PuTa2Rh9 (P-3m1) by PBEsol+SOC (remark: doubtful: the cells may be in different spin or electronic states, so their differences needn't come from the stated change) → energy of mixing from PuRh3 and TaRh3 in the Pm-3m structure -15.70 meV/atom